{"formula": "orthorhombic ordered Hf₀.₅Ti₀.₅NbN₂", "sg": "#25", "xc": "MACE-MPA-0 (machine-learned potential)", "K_0 [GPa]": 300}
{"formula": "rhombohedral TiCr₃S₆", "sg": "#146", "xc": "DFT (PBEsol)", "ΔE_f [eV/atom]": -0.9}
{"formula": "tetragonal ordered Sn₀.₂₅Si₀.₇₅", "sg": "#115", "xc": "DFT (PBE)", "Debye characteristic temperature from elastic data [K]": 426.3}
{"formula": "trigonal ordered W₀.₂₅Mo₀.₇₅S₁.₇₅Te₀.₂₅", "sg": "#156", "case": "(0001) in-plane biaxial strain of +1%", "xc": "GFN1-xTB (tight binding)", "total energy per atom referenced to zero strain [meV/atom]": 2.161, "direction-averaged in-plane stress σ_ip (positive for tension) [GPa]": 1.904}
{"formula": "trigonal ordered Mg₀.₅Hg₀.₅Se₀.₅Te₀.₅", "sg": "#156", "xc": "r2SCAN meta-GGA", "remark": "doubtful: it includes the strain energy of another functional's geometry", "ΔE_f [eV/atom]": -0.7}
{"formula": "Sc2LuAlO6", "sg": "P-6m2", "case": "at 1.5 GPa", "xc": "r²SCAN0", "calculated E_g (direct) [eV]": 6.378}
{"formula": "Mg2Sc2AlGaO8", "sg": "Pm", "xc": "DFT (PBEsol)", "average volume per atom [A^3/atom]": 11}
{"formula": "orthorhombic GeSi₂O₆", "sg": "#21", "case": "+0.5% [100] uniaxial strain", "xc": "DFT (PBEsol)", "remark": "doubtful", "m_h* (harmonic average over directions) [m_0]": 2.784}
{"formula": "hexagonal nickel arsenide", "sg": "#194", "case": "in the unit cell of MnAs", "xc": "SCAN", "density of electronic states g(E) within roughly 0.2 eV on either side of the Fermi level [states/eV per atom]": 0.569, "mean Fermi speed [10⁵ m/s]": 5.730, "largest on-site spin moment [μB]": 0.027}
{"formula": "tetragonal Cu₂HfVO₄", "sg": "#123", "case": "at 16 GPa", "xc": "DFT (PBEsol)", "volumetric change [%]": -6.222}
{"formula": "monoclinic ordered In₀.₇₅Ga₀.₂₅P₀.₇₅As₀.₂₅", "sg": "#6", "xc": "MACE-MPA-0+D3(BJ) (machine-learned potential)", "average volume per atom [A^3/atom]": 25}
{"formula": "BiInTe₃", "case": "2D form", "xc": "SevenNet-0 (machine-learned potential)", "mean 2D Young's modulus [N/m]": 31.29}
{"formula": "TiWCN", "sg": "P3m1", "xc": "PET-MAD-S 1.6 (machine-learned potential)", "ΔE_f [eV/atom]": -0.6}
{"formula": "RhSn", "sg": "P213", "case": "-0.5% uniaxial strain along [110]", "xc": "r2SCAN meta-GGA", "calculated density [g/cm³]": 10.73, "mean NN distance [Å]": 2.694, "shortest Rh nearest-neighbour distance [Å]": 2.691, "maximum distance from Rh to its first-shell neighbors [Å]": 3.182, "avg. transverse strain ε_T [%]": 0.166}
{"formula": "tetragonal NdAu₂Sn₂", "sg": "#139", "xc": "DFT (PBEsol)", "magnetic moment [μB/atom]": 0.7}
{"formula": "monoclinic In₂CuSn", "sg": "#12", "case": "at 2 GPa", "xc": "DFT (PBEsol)", "calculated band-gap energy [eV]": 0.0}
{"formula": "monoclinic Ga₆P₃As₂Sb", "sg": "#8", "case": "(010) in-plane biaxial strain of +1%", "xc": "DFT (PBEsol)", "remark": "doubtful: the gap is so narrow that the bands may be crossed or inverted", "calculated band-gap energy [eV]": 0.1}
{"formula": "trigonal Ta₂VN₃", "sg": "#143", "xc": "MACE-MPA-0 (machine-learned potential)", "G_H [GPa]": 94.19, "VRH-averaged elastic modulus E [GPa]": 254.4, "stiffness matrix element C11 [GPa]": 412.8, "stiffness matrix element C12 [GPa]": 245.2, "stiffness matrix element C13 [GPa]": 190.2, "stiffness matrix element C33 [GPa]": 471.0}
{"formula": "GaCl2", "sg": "Pnna", "case": "+1.5% biaxial strain in the (001) plane", "xc": "DFT (PBE)", "average electron effective mass [m_0]": 1.20}
{"formula": "orthorhombic TaSiCSn", "sg": "#25", "case": "at 10 GPa", "xc": "r2SCAN meta-GGA", "density of electronic states g(E) within roughly 0.2 eV on either side of the Fermi level [states/eV per atom]": 0.452, "mean Fermi speed [10⁵ m/s]": 4.497}
{"formula": "tetragonal ordered Hf₀.₅Zr₀.₅O₂", "sg": "#115", "xc": "DFT (PBEsol)", "K_0 [GPa]": 199}
{"formula": "trigonal Cd₃SSeTe", "sg": "#156", "case": "(0001) in-plane biaxial strain of +3%", "xc": "r2SCAN meta-GGA", "average volume per atom [A^3/atom]": 31}
{"formula": "orthorhombic vanadium dioxide", "sg": "#26", "xc": "DFT (PBE)", "remark": "not the ground state; doubtful: the cell's symmetry or starting geometry may have kept it from a lower structure", "length of lattice vector a [Å]": 3.000, "lattice parameter b [Å]": 4.720, "unit-cell edge length c [Å]": 9.321, "calculated density [g/cm³]": 4.173, "mean NN distance [Å]": 1.832, "shortest O nearest-neighbour distance [Å]": 1.787, "experiment": "VO2 (P21/c): density 4.65 g/cm³"}
{"formula": "trigonal ordered CdS₀.₇₅Se₀.₂₅", "sg": "#156", "case": "(0001) in-plane biaxial strain of -0.5%", "xc": "B3LYP", "calculated E_g (direct) [eV]": 1.871}
{"formula": "trigonal Co₆Pd", "sg": "#164", "case": "(0001) in-plane biaxial strain of +1.5%", "xc": "WC", "magnetic moment [μB/atom]": 1.5}
{"formula": "ordered Bi₂Se₁.₅S₁.₅", "case": "2D form", "xc": "DFT (PBE)", "remark": "doubtful", "VBM depth below vacuum [eV]": 4.7}
{"formula": "trigonal Hf₂ZrO₆", "sg": "#164", "xc": "AM05", "remark": "doubtful: it includes the strain energy of another functional's geometry", "ΔE_f [eV/atom]": -3.5}
{"formula": "rhombohedral ordered Na₀.₅Li₀.₅BiO₃", "sg": "#146", "case": "in the unit cell of NaLiNb₂O₆", "xc": "HSE06@PBE", "calculated E_g (direct) [eV]": 2.984}
{"formula": "rhombohedral LuYCu₆", "sg": "#166", "xc": "DFT (PBEsol)", "calculated density [g/cm³]": 8.334, "mean NN distance [Å]": 2.516, "length of lattice vector a [Å]": 4.125, "unit-cell edge length c [Å]": 26.17, "average distance from the Cu site to its first coordination shell [Å]": 2.798}
{"formula": "Ba2CaOsO6", "sg": "Fm-3m", "case": "+0.5% biaxial strain in the (111) plane", "xc": "DFT (PBEsol)", "remark": "not the ground state", "magnetic moment [μB/atom]": 0.2}
{"formula": "orthorhombic barium peroxide", "sg": "#62", "case": "at 1.5 GPa", "xc": "r2SCAN meta-GGA", "maximum distance from O to its first-shell neighbors [Å]": 1.465, "volumetric change [%]": -2.109}
{"formula": "tetragonal ordered Sc₀.₈In₀.₂N", "sg": "#139", "xc": "SCAN", "remark": "doubtful: it includes the strain energy of another functional's geometry", "ΔE_f [eV/atom]": -1.7}